Computed values

amorphous HfO₂ surface with F at an areal density of 6.7 atoms/nm², surface Hf atom (bonded to 6 O and F; 3.5 Å below the surface's top heavy atom; one of 2 alike) by PBEsol ΔSCF on r²SCAN+rVV10 geometries (remark: its lab check passed, but had no case like this; one small patch, and a learned potential made the glass; the surface is metastable, as it has a lower form; its calibration, in a metal, may not carry over; less sure for a transition metal in a compound) -> Hf 4f7/2 binding energy (referenced to the vacuum level, calibrated to one measured line) 21.98 eV